DFT results

SnAlPd4Mg2 [R-3m] by r²SCAN -> atomic volume 15.8 Å³/atom
stannite CdCu2GeTe4 by r²SCAN -> atomic volume 28.7 Å³/atom
La2O6S [C2/c] by r²SCAN -> atomic volume 13.8 Å³/atom
Be2TlRb3F8 [P-3m1] by r2SCAN0 -> atomic volume 17.7 Å³/atom